First-principles data

At the GGA-PBEsol level, a Ni-on-Nb substitution in D022 niobium trialuminide (No. 139) (site fraction 1/9) shows a density of states within about 0.4 eV of the Fermi level of 0.207 states/eV per atom.